Simulation summary

β-silicon carbide, Sn-for-C substitution (SnC) | HSE06 hybrid DFT | full width at half maximum of the emission band at 300 K for electron capture at charge +1 0.44 eV
rutile SnO2 [P42/mnm], Mo on Sn's site | HSE06 hybrid DFT | full width at half maximum of the emission band at 300 K for electron capture at charge +2 0.63 eV
bromellite (beryllium oxide), interstitial Ru (Ru_i) | DD-RSH-CAM (remark: a lower state may be missing; this method missed its lab check on levels) | spectral width of the emission at T = 300 K (h⁺ capture, initial q = +1) 1.01 eV
wurtzite CdS [P63mc], Sb on Cd's site | DD-RSH-CAM (remark: a charge may not be stable) | full width at half maximum of the emission band at 300 K for electron capture at charge +2 0.42 eV
YAl3N4 [Cm, no. 8], Ru-for-Al substitution (RuAl), chemically ordered alloy, 2a site, 4 N neighbors, mean bond length 1.95 Å | DD-RSH-CAM | spectral width of the emission at T = 300 K (h⁺ capture, initial q = 0) 0.61 eV
baddeleyite (zirconia), C-for-O substitution (CO), 4e site, 3 Zr + 1 O neighbors, mean distance 2.21 Å | HSE06 hybrid DFT | full width at half maximum of the emission band at 300 K for electron capture at charge +4 0.76 eV
rutile germanium dioxide, C-for-Ge substitution (CGe) | DD-RSH-CAM | full width at half maximum of the emission band at 300 K for electron capture at charge +1 0.81 eV
GaAl7N8 [Cm, no. 8], Bi-for-Ga substitution (BiGa), atomically ordered alloy | HSE06 hybrid DFT | spectral width of the emission at T = 300 K (h⁺ capture, initial q = 0) 0.56 eV
HZO [Cmmm, no. 65], Br-for-O substitution (BrO), Wyckoff 4g, CN = 1 (Hf) + 2 (Zr), ⟨d⟩ = 2.10 Å | DD-RSH-CAM (remark: a lower state may be missing; a charge may not be stable; this method missed its lab check on levels) | spectral width of the emission at T = 300 K (h⁺ capture, initial q = 0) 0.63 eV
cubic diamond (carbon), Ba at a substitutional site (BaC) | DD-RSH-CAM (remark: not converged with the cell's size) | full width at half maximum of the emission band at 300 K for electron capture at charge +1 0.38 eV
cubic yttrium oxide, interstitial Mo (Mo_i) | HSE06 hybrid DFT (remark: a lower state may be missing; this method missed its lab check on levels) | spectral width of the emission at T = 300 K (h⁺ capture, initial q = +2) 0.63 eV
zinc-blende AlAs [F-43m], Rh on Al's site | HSE06 hybrid DFT | full width at half maximum of the emission band at 300 K for electron capture at charge +1 0.30 eV
disilicon dinitride oxide [Cmc21, no. 36], interstitial W (W_i) | DD-RSH-CAM (remark: a lower state may be missing; this method missed its lab check on levels) | spectral width of the emission at T = 300 K (h⁺ capture, initial q = +1) 0.88 eV
LiNbO3-type lithium tantalate, Y-for-Li substitution (YLi) | DD-RSH-CAM | spectral width of the emission at T = 300 K (h⁺ capture, initial q = +1) 0.65 eV
B-niobium pentoxide [C2/c, no. 15], interstitial P (P_i) | HSE06 hybrid DFT (remark: a lower state may be missing; an unsure finite-size correction; this method missed its lab check on levels) | spectral width of the emission at T = 300 K (h⁺ capture, initial q = +4) 0.74 eV
wurtzite cadmium selenide [P63mc, no. 186], Sn-for-Cd substitution (SnCd) | DD-RSH-CAM (remark: a charge may not be stable) | spectral width of the emission at T = 300 K (h⁺ capture, initial q = +1) 0.39 eV
α-silicon nitride, Ga-for-Si substitution (GaSi), substitutional on Wyckoff letter c (multiplicity 6), nitrogen coordination number 4, mean neighbour distance 1.73 Å | DD-RSH-CAM (remark: a lower state may be missing; this method missed its lab check on levels) | full width at half maximum of the emission band at 300 K for electron capture at charge 0 0.70 eV
t-hafnium oxide, interstitial Mo (Mo_i) | HSE06 hybrid DFT (remark: a lower state may be missing; this method missed its lab check on levels) | full width at half maximum of the emission band at 300 K for electron capture at charge +3 0.65 eV
ZnInGaO4 [R3m], Ce on In's site | HSE06 hybrid DFT (remark: not checked against measurements) | spectral width of the emission at T = 300 K (h⁺ capture, initial q = 0) 0.67 eV
magnesium oxide [Fm-3m, no. 225], Re-for-Mg substitution (ReMg) | DD-RSH-CAM | spectral width of the emission at T = 300 K (h⁺ capture, initial q = +1) 0.79 eV
2H-molybdenum ditelluride [P63/mmc, no. 194], interstitial C (C_i) | HSE06 hybrid DFT (remark: a lower state may be missing; a charge may not be stable; this method missed its lab check on levels) | full width at half maximum of the emission band at 300 K for electron capture at charge +1 0.33 eV
h-boron nitride [P63/mmc, no. 194], Nb-for-B substitution (NbB) | HSE06 hybrid DFT | spectral width of the emission at T = 300 K (h⁺ capture, initial q = 0) 0.54 eV
CaF2 [Fm-3m], interstitial C | DD-RSH-CAM (remark: a lower state may be missing; this method missed its lab check on levels) | spectral width of the emission at T = 300 K (h⁺ capture, initial q = +1) 1.13 eV
tantalum(V) nitride [Cmcm, no. 63], Ru-for-Ta substitution (RuTa), 8f position, CN = 6 (N), average neighbour distance 2.09 Å | HSE06 hybrid DFT | spectral width of the emission at T = 300 K (h⁺ capture, initial q = -1) 0.47 eV
wurtzite aluminum nitride [P63mc, no. 186], interstitial C (C_i) | DD-RSH-CAM (remark: a lower state may be missing; this method missed its lab check on levels) | spectral width of the emission at T = 300 K (h⁺ capture, initial q = 0) 0.91 eV
magnesium aluminate spinel [Fd-3m, no. 227], Mo-for-Al substitution (MoAl) | HSE06 hybrid DFT | full width at half maximum of the emission band at 300 K for electron capture at charge +1 0.77 eV
Zn4SeS3 [P-43m, no. 215], As-for-Se substitution (AsSe), atomically ordered alloy | HSE06 hybrid DFT (remark: not checked against measurements) | full width at half maximum of the emission band at 300 K for electron capture at charge 0 0.39 eV
YAG (YAG), interstitial Mo (Mo_i) | HSE06 hybrid DFT (remark: a lower state may be missing; this method missed its lab check on levels) | full width at half maximum of the emission band at 300 K for electron capture at charge +4 0.76 eV
B-Ta2O5 [C2/c], Ag on Ta's site | DD-RSH-CAM | full width at half maximum of the emission band at 300 K for electron capture at charge -2 0.73 eV
GeSi3 [P-4m2, no. 115], Ni-for-Si substitution (NiSi), at the 1c lattice site of an ordered alloy, surrounded by 4 silicon atoms averaging 2.36 Å from the site | HSE06 hybrid DFT (remark: this method missed its lab check on levels) | full width at half maximum of the emission band at 300 K for electron capture at charge 0 0.20 eV
anatase (titanium dioxide), In-for-Ti substitution (InTi) | DD-RSH-CAM (remark: this method missed its lab check on levels) | full width at half maximum of the emission band at 300 K for electron capture at charge 0 0.77 eV
tetragonal perovskite barium titanate, Cr-for-Ti substitution (CrTi) | DD-RSH-CAM (remark: the perfect host is probably unstable at 0 K; a charge may not be stable; this method missed its lab check on levels) | full width at half maximum of the emission band at 300 K for electron capture at charge 0 0.88 eV